DFT results

bare Cu(111), reaction Ru(tmm)(CO)3 → Ru(tmm)(CO)2* + CO* (Ru(tmm)(CO)3 = tricarbonyl(trimethylenemethane)ruthenium) at a full inhibitor layer of pivalic acid (bound by tBuCOOH → C5H9O2* + ½ H2; 3.4 per nm²), 1.48 nm² cell by optB88-vdW//r2SCAN+rVV10 (remark: not checked against measurements; an unconfirmed saddle; the inhibitors move aside, over an unknown barrier) => transition-state energy (relative to the separated reactants) 2.29 eV, activation barrier (from the adsorbed state) 2.90 eV, shift of the transition-state energy by the inhibitor (inhibited less uninhibited surface, each at its best site) 2.33 eV
monoclinic HfO2 (P21/c), interstitial Hf, net spin 1 μB at charge +1 and 0 μB at charge 0, in a metastable form at charge 0 by DD-r2SCAN (remark: the host also self-traps holes; such values missed their lab check) => emission width at 0 K (hole capture at charge 0) 0.46 eV
gas-phase electron-impact dissociative ionization CF3CO + e⁻ → CF3C⁺ (rearranged) + O + 2e⁻, parent molecule: trifluoroacetyl radical by B2GP-PLYP-D3(BJ)//ωB97X-D3(BJ) (remark: not checked against measurements) => thermochemical threshold energy at 0 K 16.53 eV
an extra Mo atom in amorphous Nb2O5, charge +6, mean over cells by r2SCAN+rVV10 on r2SCAN geometries (remark: not checked against measurements; a learned potential made the glass; a saddle is unconfirmed; a lower path may be missing) => barrier to migrate 10 Å from its lowest site 4.30 eV
Y + In system (two neutral atoms in free space), putative electronic ground state by scalar-relativistic r2SCAN => highest occupied orbital energy (1.3 Å apart) -3.38 eV, highest occupied orbital energy (1.4 Å apart) -3.55 eV, highest occupied orbital energy (1.5 Å apart) -3.43 eV, highest occupied orbital energy (1.6 Å apart) -3.33 eV, highest occupied orbital energy (1.8 Å apart) -3.78 eV, highest occupied orbital energy (2 Å apart) -3.62 eV
OH-functionalized amorphous SiO2 at 4.1 OH/nm², etch step (*O)Si(OH)3 + HCOOH(g) → *OH + Si(OCHO)(OH)3(g) (HCOOH breaking the last Si-O back bond; once the site has reacted with 2 H2O), initial d(Si-O) = 1.61, 1.61, 1.63, 1.65 Å at the reacting Si, 1.63 Å bond broken, cell area 1.45 nm² by transition-state theory on HSE06-D3(BJ)//r2SCAN+rVV10 (remark: r2SCAN+rVV10 missed its lab check on barriers; a higher saddle may lie on the way; one patch of a glass that a learned potential made; one site of one small amorphous model; the products lie above the transition state; the surface is metastable, as it has a lower form) => log10 of the rate of crossing the barrier in s⁻¹ (from the gas at 1 Torr, per free site, 250 °C) -9.1, log10 of the rate of crossing the barrier in s⁻¹ (from the gas at 1 Torr, per free site, 600 °C) -5.5, log10 of the rate constant of crossing the barrier in s⁻¹ (from the adsorbed state, 25 °C) -18.2, log10 of the rate constant of crossing the barrier in s⁻¹ (from the adsorbed state, 250 °C) -5.4, log10 of the rate constant of crossing the barrier in s⁻¹ (from the adsorbed state, 600 °C) 1.4
gaseous RhI4⁺, triplet, rearranged, cation of: rhodium tetraiodide by ωB97X-D3(BJ) (remark: a ground state's spin is unsure) => Hirshfeld charge on the Rh atom 0.18 e, least positive Hirshfeld charge on one I atom 0.13 e, most positive Hirshfeld charge on one I atom 0.28 e, Hirshfeld spin population on the Rh atom 1.14, lowest Hirshfeld spin population on one I atom 0.04, highest Hirshfeld spin population on one I atom 0.38
Mn substituting for one Ir atom in the first layer of the Ir(111) surface by rev-vdW-DF2 (remark: this method missed its lab check on pure metals) => substitution energy (Mn taken from a free Mn atom, Ir returned to solid Ir) -4.51 eV, segregation energy (from the like site 4.4 Å deep, negative if this site is favored) 0.00 eV
reaction Co(CH3CH(CH2)CH3)Cl* → Co(CH3C(CH2)CH3)Cl* + H* on Al/Co-terminated CoAl(110) by harmonic transition-state theory on rev-vdW-DF2 (remark: this method missed its lab check on barriers; the barrier may be too low, as DFT didn't follow the whole path; the saddle is mainly another motion than the bond's breaking) => log10 of the backward rate constant in s⁻¹ (300 °C, per site at unit coverages) 2.4
underdense amorphous InGaZnO4 of density 4.75 g/cm³, O atom (bonded to 2 Ga and 1 Zn; 3.89 Å from the defect) at interstitial H (charge +1; as a hydroxyl; nearest metals Ga at 2.4 Å, Ga at 2.6 Å, Zn at 2.7 Å, Zn at 2.9 Å and In at 3.2 Å) by LAK on r2SCAN geometries (remark: such values missed their lab check; a learned potential made the glass) => quadrupole coupling C_Q of ¹⁷O 3.25 MHz
polar dissociation of an isolated GaCl3(NH3) molecule to GaCl2(NH3)⁺ and Cl⁻ by electron impact by PBE0-D3(BJ)//ωB97X-D3(BJ) (remark: not checked against measurements) => thermochemical threshold energy at 0 K 7.57 eV
SiH2Br2* on Si-terminated NbSi2(10-12) by detailed balance with unit sticking on rev-vdW-DF2 (remark: this method missed its lab check on binding energies; some starts fell apart, so it may be short-lived) => log10 of the desorption rate constant in s⁻¹ (200 °C) 5.9, log10 of the desorption rate constant in s⁻¹ (300 °C) 7.8, log10 of the desorption rate constant in s⁻¹ (400 °C) 9.1
clean tungsten (110) surface, Hf(NO3)4 adsorbed on a full inhibitor layer of acetic acid (bound by AcOH → C2H3O2* + ½ H2; 7.4 per nm²), 1.48 nm² supercell by r2SCAN+rVV10 (remark: the adsorbed precursor is ionized, so this holds only at about one per cell) => shortest distance from the molecule's O to an inhibitor's H 2.51 Å, height of the precursor's Hf above the undisturbed layer's top heavy atom 4.1 Å, net Bader charge of the adsorbed molecule -0.49 e
an isolated pair of neutral Te and Hg atoms, lowest electronic state found, classical scattering by the repulsive part of the potential, by centre-of-mass energy by scalar-relativistic Hartree-Fock (remark: not checked against measurements) => momentum-transfer cross section (at 100 eV) 5.92 Å², momentum-transfer cross section (at 300 eV) 3.94 Å², momentum-transfer cross section (at 1000 eV) 2.30 Å², momentum-transfer cross section (at 3000 eV) 1.29 Å²
reaction Ru(PhEt)(chd)* → Ru(cyclo[C(CHCH3)CHCHCHCHCH])(chd)* + H* on Ru(0001) precovered with 7.5 O per nm², 1.59 nm² cell, PhEt: ethylbenzene, chd: 1,3-cyclohexadiene by harmonic transition-state theory on rev-vdW-DF2 (remark: this method missed its lab check on clean surfaces' barriers; may be too fast, as any rise to the separated fragments isn't counted) => log10 of the forward rate constant in s⁻¹ (200 °C) 9.9, log10 of the forward rate constant in s⁻¹ (300 °C) 10.4, log10 of the forward rate constant in s⁻¹ (400 °C) 10.7
amorphous indium gallium zinc oxide with an atomic ratio of In:Ga:Zn = 2:1:2, O atom (bonded to 1 In, 1 Ga and 2 Zn at 1.84 to 2.27 Å), quenched, defect-free, sample ID 1 by r2SCAN (remark: such values missed their lab check; a learned potential made the glass) => quadrupole coupling C_Q of ¹⁷O -3.96 MHz, field-gradient asymmetry η 0.62